Formula & Space group & Functional & Result \\
\hline
C$_{16}$H$_{15}$NO$_3$ & #2 & r2SCAN+rVV10 & average Bader volume per C atom 10.1 Å³; average Bader volume per H atom 6.3 Å³; average Bader volume per O atom 14.6 Å³; average Bader volume per N atom 16.5 Å³ \\
Al$_2$AuPd$_9$ & #123 & r2SCAN & average Bader volume per Pd atom 16.3 Å³; average Bader volume per Au atom 17.3 Å³; average Bader volume per Al atom 7.1 Å³ \\